First-principles data

r²SCAN gives bulk GaSb (F-43m) in which 3.12% of the gallium sites are occupied by beryllium (impurity density 5.5×10²⁰ cm⁻³) (periodic doping with neutral atoms, cell held at the pristine r2SCAN+rVV10 size and shape) (remark: not checked against measurements) a calculated band gap change due to dopant-induced lattice strain alone of 0.065 eV.